Computed values

Q: What does PET-OMAD-S (machine-learned potential) give for InAlAsSb in Pmm2?
A: The average volume per atom is 28.4 Å³/atom.

Q: What does PET-OMAD-S (machine-learned potential) give for NaLiZn3Te4 in P-43m (1/1 superlattice)?
A: The average volume per atom is 28.2 Å³/atom.